Computed values

Formula, Case, Theory, Remark, Harmonic wavenumber [cm-1]
α-cristobalite SiO2(101) with 4.9 single silanols per nm², "band of the O-H stretch of weakly hydrogen-bonded OH bonded to Si (one mode per cell) at the reacting site before the step O-MoCl4* + H2S → O-MoCl3(SH)* + HCl (earlier: MoCl5 binds at O-H and loses Cl as HCl), 1.6 nm² cell", rev-vdW-DF2, such values missed their lab check in r2SCAN+rVV10, 3538